DFT results

compound & case & functional & remark & result \\
\hline
(101) surface of α-cristobalite SiO$_{2}$ with 4.9 Q³ silanols per nm² & reaction Y-O-H* + InMe3 → Y-O-InMe2* + CH4 (next cycle's ligand exchange; following O-H* + YCp3 → O-Y(C5H5)2* + CpH and then O-Y(C5H5)2* + H2O → O-Y(C5H5)(OH)* + CpH and then O-Y(C5H5)(OH)* + H2O → O-Y(OH)2* + CpH; the grafted Y is bonded to three O and one OH of the surface), slab area 1.63 nm² per cell & HSE06-D3(BJ)//r2SCAN+rVV10 with a ωB97M-V cluster correction & not checked against measurements; a surface group had already gained or lost an atom, unlike in the equation; the reference surface relaxed to a lower form; the starting fragment isn't quite the equation's & energy of adsorption of the unreacted species (exothermic taken as negative) -1.31 eV; reaction energy with reactants and products at infinite separation -1.00 eV; reaction energy ΔE from non-interacting reactants to adsorbed products, desorption not included -1.13 eV; energy cost of releasing the product molecule from the surface into the gas phase 0.12 eV \\
(2×1)-reconstructed Si(100) carrying one Cl on every dimer atom & etch step (*O)2(*SiCl)SiCl + Cl(g) → (*O)(*SiCl)SiCl2 + *O• (Cl• breaking the Si-O back bond, from the Si side; O inserted in two of its back bonds), 1.18 nm^2 surface supercell & HSE06-D3(BJ)//r2SCAN+rVV10 with a ωB97M-V cluster correction & not checked against measurements; without the halogen atom's spin-orbit coupling & adsorption energy of the unreacted molecule (negative = exothermic) -0.18 eV \\